DFT results

Crystal; System; Functional; Remark; Result
reaction 21/10 [AlCl3]2(g) + TiI4(g) + 7/2 H2(g) → TiAl(s) + 14/5 AlCl2I(g) + 2/5 AlI3(g) + 7 HCl(g); -; r2SCAN+rVV10//rev-vdW-DF2; this method missed its lab check, putting depositions too far uphill; "electronic reaction energy 10.40 eV; reaction free energy with each gas at 1 bar (200 °C) 7.52 eV; reaction free energy with each gas at 1 bar (300 °C) 6.94 eV; reaction free energy with each gas at 1 bar (400 °C) 6.37 eV"
otherwise H-covered Si(001)-2×1; band of the symmetric B-H stretch of BH2 bonded to Ge and Si (one mode per cell) at the reacting site after the step B2H6(g) → BH3* + BH3(g) (at the two atoms of one dimer (bare Si and bare Ge)), 2.4 nm² cell; rev-vdW-DF2; the product may have lower forms; mean length of the stretching bonds 1.203 Å
B-Ta2O5; substitutional silver impurity at the tantalum site; r2SCAN; -; "Bader charge of the Ag atom (defect charge +3) 1.39 e; Bader charge of the Ag atom (defect charge -1) 1.52 e; Bader charge of the Ag atom (defect charge -3) 1.16 e; Bader charge of the Ag atom (defect charge -4) 0.81 e"
Cr adatom on free-standing 1L 1H-MoS2 with a MoS6 nanopore (one Mo and all six S bonded to it absent); adatom binding site, substrate supercell of 74 atoms; r2SCAN+rVV10; -; "highest filled level relative to the vacuum (on the atom's side) -5.83 eV; lowest empty level relative to the vacuum (on the atom's side) -5.53 eV"
O-vacancy defect close to the Al2O3-on-In0.5Ga0.5As(001) interface (In0.5Ga0.5As termination: As); 1.0 Å into the amorphous Al2O3 from interface 1, the upper As-terminated (001) face of In0.5Ga0.5As against Al2O3, total charge 0, reaction: the O vacancy + H2 → 2 H on its cations; r2SCAN+rVV10; "one path at one site in one model; not checked against measurements"; forward barrier 0.52 eV
one silver atom on an unsupported 1T-phase PtS2 monolayer with one sulfur vacancy on the upper side; deposited from above, final relaxed position, 47 atoms in the periodic sheet; r2SCAN+rVV10; -; "highest filled level relative to the vacuum (on the atom's side) -5.15 eV; lowest empty level relative to the vacuum (on the atom's side) -4.86 eV"
GaP; substitutional tungsten impurity at the gallium site, q = +1, S = 2/2, without phonon–carrier scattering, n_def = 1×10²⁰ cm⁻³; r2SCAN + T-matrix and Boltzmann transport; "this method missed its lab check on dopants that give free carriers; the defect's scattering is probably a little low; leaves out scattering by the defect's spin or reorientation"; "lattice thermal conductivity at 300 K (free paths limited by boundaries to 20 nm) 5.97 W/(m K); lattice thermal conductivity at 300 K (free paths limited by boundaries to 100 nm) 12.0 W/(m K); lattice thermal conductivity at 300 K (free paths limited by boundaries to 1000 nm) 21.4 W/(m K)"
bare W(110); "surface W atom (bonded to 10 W, and to N of the adsorbate; 0.1 Å above the adsorbate-free surface's top heavy atom; one of 2 alike) beside the adsorbed product of the step SiMe3(NMe2) → SiMe3* + NMe2*, coverage 0.88 per nm²"; RPBE ΔSCF on r2SCAN+rVV10 geometries; "its lab check passed, but had no case like this; the product may have lower forms"; "core-level W 4f7/2 binding energy (from the Fermi level, calibrated to one measured line) 31.21 eV; core-level W 4f7/2 binding-energy shift (relative to the substrate's own line) -0.18 eV"
gas-phase reaction W(NMe2)5 → WH(NMe2)4 + MeN=CH2; -; PBE0-D3(BJ); not checked against measurements; "reaction enthalpy at 298 K 135.2 kJ/mol; reaction entropy at 298 K and 1 bar 189 J/(mol K)"
O2(a) → 2 O(a) over Rh(111); -; r2SCAN+rVV10//rev-vdW-DF2; "not checked against measurements; the slab's lower magnetic state isn't used"; reaction energy (each species adsorbed separately) -2.93 eV
gas-phase reaction W(OMe)5 → WH(OMe)4 + HCHO; -; PBE0-D3(BJ); not checked against measurements; "reaction enthalpy at 298 K 200.5 kJ/mol; reaction entropy at 298 K and 1 bar 160 J/(mol K)"
OH-terminated amorphous Al2O3 (7.2 OH nm⁻²); "MoO2Br2 adsorbed on a full inhibitor layer of (dimethylamino)trimethylsilane (bound by SiMe3(NMe2) + H* → SiC3H9* + C2H7N; 2.7 per nm²), less one molecule per cell,, 10 Pa gas pressure, 1.11 nm² cell"; transition-state theory on optB88-vdW//r2SCAN+rVV10; "not checked against measurements; one patch of a glass that a learned potential made; the slab has a lower form; with estimated vibrations"; log10 of the equilibrium fractional coverage by the intact molecule, ignoring reactions (400 °C) -2.4